Computed values

[PBEsol ΔSCF on r2SCAN+rVV10 geometries] pristine Ta(110), surface Ta atom (bonded to 10 Ta, and to N of the adsorbate; level with the adsorbate-free surface's top heavy atom; one of 3 alike) beside the adsorbed product of the step NH2* → NH* + H* (earlier: NH2 is adsorbed alone), coverage 0.81 × 10¹⁴ cm⁻² (remark: the product may have lower forms): Ta 4f7/2 core-level binding energy relative to EF (calibrated against one experimental peak) = 22.03 eV, XPS chemical shift of Ta 4f7/2 from the substrate component = 0.46 eV